## Zn_Hf point defect close to the interface of amorphous HfO2 on amorphous In3GaZn2O8, within a-HfO2, 0.9 Å beyond interface 2, first shell of 8 O
hybrid DFT (HSE06) results
remark: one site in one model; a metastable level; the glass itself may hold the carrier; includes a wider rearrangement of the stack; involves a charge at which the stack's own anions bond to each other; this method missed its lab check
transition level above valence band of amorphous In3GaZn2O8 (+1/0): 0.82 eV
transition level below conduction band of amorphous In3GaZn2O8 (+1/0): 1.45 eV
transition level above valence band of amorphous HfO2 (+1/0): 0.77 eV
transition level below conduction band of amorphous HfO2 (+1/0): 4.78 eV

## interstitial O near the interface of amorphous Al2O3 on amorphous In3GaZn2O8, 2.7 Å into the amorphous In3GaZn2O8 from interface 1, bonded to 1 In + 1 O + 1 Zn at charge +1, bonded to 2 Ga + 1 In at charge -2
TASK results
remark: one site in one model; the glass itself may hold the carrier; the defect moves or rebonds away from this site; not converged with the cell's size; the same calculation in HSE06 missed its lab check
transition level above valence band of amorphous In3GaZn2O8 (0/-2): 0.33 eV